DFT results

Calculations on CdB2GeO6 in R-3 with HSE06 yield a heat of formation of -2.02 eV atom⁻¹.
With HISS+SOC, we obtain for InAl3AsP3 in Amm2 a calculated minimum vertical band gap of 2.024 eV.
With HSE06, we obtain for cadmium selenide in Fm-3m (+1.2% biaxial strain parallel to (110)) (remark: doubtful) a calculated bandgap energy of 0.46 eV. When unstrained CdSe (hexagonal (α)) is measured, the band gap is 1.7 eV (direct).
Calculations on Mg5CdZn4Sn2 in I4/mmm with HSE06 yield a volume of 20.1 Å³/atom.
Calculations on PtAu3 in Pm-3m (same cell size and shape as PtPd3) with r2SCAN (remark: without LO-TO splitting) yield a highest phonon wavenumber at q = 0 (without LO–TO splitting) of 211 cm⁻¹.
Calculations on Cu3Al2 in I4/mmm with LDA yield a volume of 12.1 Å³/atom.
Calculations on ScZr2MgN in P4/mmm (ε_biax = +2.4% in the (001) plane, all other strains zero) with PBEsol (remark: without LO-TO splitting) yield a highest phonon wavenumber at q = 0 (without LO–TO splitting) of 518 cm⁻¹.
With PBEsol, we obtain for Rh4Ni in Immm a DOS near E_F (about ±0.2 eV) of 1.507 states/eV per atom, a Voigt–Reuss–Hill shear modulus of 148.7 GPa, a Young's modulus (Voigt–Reuss–Hill average) of 379.6 GPa, a polycrystalline Poisson's ratio ν (Hill average) of 0.276, a polycrystalline longitudinal elastic wave velocity v_l of 6.314 km/s and a transverse sound velocity v_t of the polycrystalline aggregate of 3.512 km/s.
Calculations on iron in Fm-3m (under an applied pressure of 7.5 GPa) with WC (remark: doubtful) yield a DOS near E_F (about ±0.2 eV) of 1.567 states/eV per atom and a Fermi velocity averaged over the Fermi surface of 3.845 10⁵ m/s.
With r2SCAN, we obtain for VPd5 in Cmmm a volume of 14.7 Å³/atom.
Calculations on Sc4BiSb3Te4 in I4mm with HSE06 yield a calculated bandgap energy of 0.00 eV.
Calculations on Pb4Hg2Se2TeS3 in C2 (on the lattice of Cd4Hg2Se2TeS3) with PBEsol yield a lowest zone-centre optic mode frequency (negative when imaginary) of -28.20 cm⁻¹.